{"compound": "monoclinic hafnium oxide", "system": "complex formed by an oxygen vacancy and a carbon atom occupying an oxygen lattice site, charge -1, spin 1/2, on the O site with 4 Hf at a mean 2.20 Å and the O site with 3 Hf at a mean 2.08 Å, about C1 symmetry, nucleus: Hf with 6 O at 2.03 to 2.24 Å, with the most spin", "method": "HSE", "remark": "hardly checked against measurements for such a metal; the orbital term is left out, and may be large; the isotropic part lacks core polarization", "smallest-magnitude principal value of the ¹⁷⁷Hf hyperfine tensor [MHz]": 205, "¹⁷⁷Hf HFC principal value Aii (second largest in magnitude) [MHz]": 211, "¹⁷⁷Hf HFC principal value Aii (greatest in magnitude) [MHz]": 251}